First-principles data

cubic Al2Lu (space group Fd-3m, no. 227), off-stoichiometric, +0.2 at.% Lu by r2SCAN + dilute-defect thermodynamics (remark: this method missed its lab check on diffusion in compounds; a lower path may exist) => effective activation energy for diffusion via the Lu interstitial at 300 °C (formation + migration) 5.29 eV